La4Te3Tl (space group I4/mmm) was studied in r²SCAN+rVV10, where its magnetization M equals 0.0 μ_B/atom. Within hybrid DFT (HSE06), Co16Ge7O32V (space group P-43m) (remark: the magnetic order is undecided) is found to have a magnetization M of 0.8 μ_B/atom.